Calculated properties

At the DFT-r2SCAN level, PaPdGa₄Sb [P4/mmm, #123] shows a heat of formation of -0.43 eV/atom.
According to DFT-r2SCAN, an InAlF₄(100) slab [C2/c, #15] (remark: may be polar) has a surface energy σ of 1.68 J m-2.
At the DFT-r2SCAN level, Ti3B8O6N8 [P-3] shows a heat of formation of -2.02 eV/atom.
According to DFT-r2SCAN, HfCd [P3̄m1, #164] has a crystal density of 11.00 g cm⁻³, an energy relative to the most stable decomposition products of 69 meV atom⁻¹, a crystal binding energy relative to isolated atoms of 3.74 eV/atom and a DOS(E_F) of 0.54 per eV per atom.